Ta3WN4 (#187), (10-10) face; DFT-PBEsol; specific surface energy: 2.1 J/m^2
Ca5Sn2Te8 (#71), (001) face; DFT (r2SCAN); specific surface energy: 0.3 J/m^2
CuHg2AlSe4 (#82), (102) face; r2SCAN+rVV10; specific surface energy: 0.5 J/m^2
cubic trizinc dinitride, (110) face; DFT (r2SCAN); specific surface energy: 1.1 J/m^2
KLa2Te3 (Immm), (001) surface; r2SCAN+rVV10; specific surface energy: 0.4 J/m^2
CuMg24Cd7O31F (#8), (110) face; DFT (r2SCAN); specific surface energy: 1.3 J/m^2
K2MgTiO4 (#29), (201) face; r2SCAN+rVV10; specific surface energy: 0.9 J/m^2
Ca3SbN (Cmcm), (110) surface; DFT (r2SCAN); specific surface energy: 0.6 J/m^2
Lu6MgPt7 (#148), (01-12) face; DFT (r2SCAN); specific surface energy: 1.4 J/m^2
Co2ZrAl (Fm-3m), (221) surface; DFT (r2SCAN); specific surface energy: 2.5 J/m^2
Ba2PdC4 (#139), (110) face; DFT (r2SCAN); specific surface energy: 0.4 J/m^2
Cu4Mg4NiO9 (#8), (60-1) face; DFT (r2SCAN); specific surface energy: 1.0 J/m^2
Ba7V4O17 (R-3m), (01-12) surface; DFT (r2SCAN) (remark: may be polar); specific surface energy: 1.0 J/m^2
Li8BaPt4 (#139), (310) face; DFT (r2SCAN); specific surface energy: 0.8 J/m^2
Ti10NbV17S48 (C2/m), (001) surface; DFT (r2SCAN); specific surface energy: 0.3 J/m^2
MgScTa2N4 (#164), (10-13) face; DFT (r2SCAN); specific surface energy: 2.3 J/m^2
Ti6Al4N3 (#166), (0001) face; DFT (r2SCAN); specific surface energy: 1.1 J/m^2
ScTiRu4AlSi (P4/mmm), (100) surface; DFT (r2SCAN); specific surface energy: 2.2 J/m^2
La3MgO (#221), (111) face; r2SCAN+rVV10; specific surface energy: 1.1 J/m^2
Cr(HF2)3 (#148), (11-20) face; r2SCAN+U+rVV10; specific surface energy: 0.6 J/m^2
Sc6Cu2O (#14), (012) face; r2SCAN+rVV10; specific surface energy: 1.8 J/m^2
Nb3WIr2Pt6 (#25), (010) face; DFT (r2SCAN); specific surface energy: 2.5 J/m^2
Ca2BiTaO6 (R3), (11-20) surface; DFT (r2SCAN); specific surface energy: 1.1 J/m^2
Na3AsSe3 (#198), (110) face; r2SCAN+rVV10; specific surface energy: 0.4 J/m^2
LaScSe3 (#62), (001) face; r2SCAN+rVV10; specific surface energy: 0.8 J/m^2
La5NSe4 (#12), (10-1) face; DFT (r2SCAN); specific surface energy: 0.6 J/m^2
barium thorium oxide (BaThO3) (#161), (11-20) face; r2SCAN+rVV10; specific surface energy: 1.1 J/m^2
MgHgAl (#164), (10-11) face; DFT (r2SCAN) (remark: perhaps lowered by a distortion); specific surface energy: 0.4 J/m^2
Zr4Pt5Sn4 (#215), (111) face; DFT (r2SCAN); specific surface energy: 1.4 J/m^2
YCuSb (P63/mmc), (0001) surface; DFT (r2SCAN); specific surface energy: 1.4 J/m^2
monoclinic digallium trisulfide (#9), (130) face; DFT (r2SCAN); specific surface energy: 0.6 J/m^2
Ca4Nb2O9 (#14), (20-1) face; DFT (r2SCAN); specific surface energy: 1.1 J/m^2